Computed values

[MACE-MPA-0 (machine-learned potential)] CoAuSn2 (space group #164): lowest q = 0 optical phonon frequency ν_opt (minus sign if imaginary) = 86.52 1/cm
[HSEsol] Al3Pt (space group #221): lowest q = 0 optical phonon frequency ν_opt (minus sign if imaginary) = 107.0 1/cm
[rVV10] Li2SnBr6 (space group R-3), at 4 GPa: lowest q = 0 optical phonon frequency ν_opt (minus sign if imaginary) = 83.38 1/cm
[PBEsol] PdNi2Sn4 (space group R-3m), at 12 GPa: lowest q = 0 optical phonon frequency ν_opt (minus sign if imaginary) = 96.23 1/cm
[HSE06] Al4AsSe3 (space group #139), in the unit cell of Al4AsS3: lowest q = 0 optical phonon frequency ν_opt (minus sign if imaginary) = 88.85 1/cm
[PET-OMat-S (machine-learned potential)] VNbC2 (space group #141): lowest q = 0 optical phonon frequency ν_opt (minus sign if imaginary) = 155.6 1/cm
[HSE06+D3(BJ)] Sn3S3Se2Te (space group R3): lowest q = 0 optical phonon frequency ν_opt (minus sign if imaginary) = 64.42 1/cm
[PBEsol] Nb3Al5 (space group #65): lowest q = 0 optical phonon frequency ν_opt (minus sign if imaginary) = 130.4 1/cm, electron-phonon coupling strength λ = 0.263, electronic mean free path ℓ at 300 K = 9.809 nm
[PET-OMat-S (machine-learned potential)] YSc2AlN4 (space group #166), at a pressure of 3 GPa: lowest q = 0 optical phonon frequency ν_opt (minus sign if imaginary) = 135.8 1/cm
[r²SCAN] LiAu2BiCl6 (space group R-3): lowest q = 0 optical phonon frequency ν_opt (minus sign if imaginary) = -25.83 1/cm, ε_∞ (isotropic average) = 4.355, mean long-wavelength refractive index = 2.087, birefringence (n_e − n_o) = -0.249
[PET-OMAD-S (machine-learned potential)] AlB4N5 (space group #82): lowest q = 0 optical phonon frequency ν_opt (minus sign if imaginary) = 432.9 1/cm, Tr(κ_L)/3 at 300 K = 158.8 W/(m K), basal-plane (⊥ c) lattice thermal conductivity at T = 300 K = 160.5 W/(m K), κ_ph ∥ c at 300 K = 155.4 W/(m K), Tr(κ_L)/3 at 300 K with zero isotopic mass variance = 169.9 W/(m K)
[HSE06] Ag4Au2TaNbS8 (space group #115), (001) in-plane biaxial strain of -2%: lowest q = 0 optical phonon frequency ν_opt (minus sign if imaginary) = 15.56 1/cm
[r²SCAN+D3(BJ)] Na2MgCl4 (space group #65): lowest q = 0 optical phonon frequency ν_opt (minus sign if imaginary) = 90.01 1/cm, ε_∞ (isotropic average) = 2.428, mean long-wavelength refractive index = 1.558; vs measured: Na2MgCl4 (Pbam): refractive index 1.6 (at 589 nm, greatest principal value)
[PBEsol] CaMn2NAs (space group #63): lowest q = 0 optical phonon frequency ν_opt (minus sign if imaginary) = 138.2 1/cm
[HSE06+D3(BJ)] GeS2 (space group #14), in the unit cell of SiS2: lowest q = 0 optical phonon frequency ν_opt (minus sign if imaginary) = 64.88 1/cm
[PET-OMAD-S (machine-learned potential)] GaAl7P8 (space group #156): lowest q = 0 optical phonon frequency ν_opt (minus sign if imaginary) = 42.28 1/cm, Tr(κ_L)/3 at 300 K = 41.99 W/(m K), basal-plane (⊥ c) lattice thermal conductivity at T = 300 K = 49.48 W/(m K), κ_ph ∥ c at 300 K = 27.02 W/(m K), Tr(κ_L)/3 at 300 K with zero isotopic mass variance = 42.36 W/(m K)
[r²SCAN] hexagonal FeGe (space group #191), (10-10) in-plane biaxial strain of -3%: lowest q = 0 optical phonon frequency ν_opt (minus sign if imaginary) = 113.7 1/cm
[r²SCAN] NiAs-type IrSn, at a pressure of 1.5 GPa: lowest q = 0 optical phonon frequency ν_opt (minus sign if imaginary) = 104.9 1/cm
[SevenNet-0 (machine-learned potential)] CdMgPt2Al (space group #119): lowest q = 0 optical phonon frequency ν_opt (minus sign if imaginary) = 38.03 1/cm
[r²SCAN] Ag2CdGeSe2S2 (space group P1): lowest q = 0 optical phonon frequency ν_opt (minus sign if imaginary) = 22.51 1/cm
[r²SCAN] CsLiCu2Br4 (space group #23), under uniaxial strain of -0.5% in the [100] direction: lowest q = 0 optical phonon frequency ν_opt (minus sign if imaginary) = 13.34 1/cm, ε_∞ (isotropic average) = 3.018, mean long-wavelength refractive index = 1.737
[SevenNet-l3i5 (machine-learned potential)] Mg3Ir2PdIn3 (space group #189): lowest q = 0 optical phonon frequency ν_opt (minus sign if imaginary) = 58.07 1/cm
[PBEsol] Rb4BeP2 (space group R-3m): lowest q = 0 optical phonon frequency ν_opt (minus sign if imaginary) = 42.37 1/cm, Tr(κ_L)/3 at 300 K = 0.859 W/(m K), basal-plane (⊥ c) lattice thermal conductivity at T = 300 K = 0.878 W/(m K), κ_ph ∥ c at 300 K = 0.821 W/(m K), Tr(κ_L)/3 at 300 K with zero isotopic mass variance = 0.860 W/(m K)
[SevenNet-0 (machine-learned potential)] Hf2WSi6 (space group #21): lowest q = 0 optical phonon frequency ν_opt (minus sign if imaginary) = 74.84 1/cm
[PET-OMat-S (machine-learned potential)] TiVSn2O8 (space group #71): lowest q = 0 optical phonon frequency ν_opt (minus sign if imaginary) = 39.33 1/cm
[r²SCAN] BaCd2F6 (space group #71): lowest q = 0 optical phonon frequency ν_opt (minus sign if imaginary) = 79.88 1/cm, ε_∞ (isotropic average) = 2.543, mean long-wavelength refractive index = 1.595
[PBEsol] Ti2TaNb3 (space group #65), in the unit cell of Ti2TaMo3: lowest q = 0 optical phonon frequency ν_opt (minus sign if imaginary) = 87.74 1/cm
[PBEsol] TaTiGe (space group #189): lowest q = 0 optical phonon frequency ν_opt (minus sign if imaginary) = 87.34 1/cm
[MACE-MPA-0 (machine-learned potential)] Ca2PtGaO6 (space group #148): lowest q = 0 optical phonon frequency ν_opt (minus sign if imaginary) = -66.79 1/cm
[PBEsol] Rb2PdF3Cl (space group #38), [001], [010] shear strain component = +6.75%: lowest q = 0 optical phonon frequency ν_opt (minus sign if imaginary) = 63.29 1/cm
[PET-OMAD-S (machine-learned potential)] SrCaO2 (space group #123): lowest q = 0 optical phonon frequency ν_opt (minus sign if imaginary) = 116.6 1/cm
[PET-OMat-S (machine-learned potential)] ZrPdAl2 (space group #63): lowest q = 0 optical phonon frequency ν_opt (minus sign if imaginary) = 103.8 1/cm